We ran r²SCAN+SOC on MoN<sub>4</sub>Nb<sub>2</sub>Ti (Pmm2) and found that its calculated band gap E<sub>g</sub> is 0.00 eV.
When Cs<sub>2</sub>Te<sub>4</sub>TiZn (I-42m) is calculated with PBEsol (remark: doubtful), the directionally averaged hole effective mass (harmonic mean) is 1.578 mₑ.